Computed values

1. magnesium-doped ZrO₂ in the polar Pca2_1 phase, Mg on 6.25% of cation sites with compensating V_O on 3.12% of O sites, in-plane cell vectors of the polar phase's (111) plane scaled by 0% biaxial strain, own orientation of lowest energy, one special quasi-random Zr₃₀Mg₂O₆₂ cell: r2SCAN+rVV10 mean Bader charge of Mg 1.77 e, mean Bader charge of Zr 2.68 e, mean Bader charge of O -1.35 e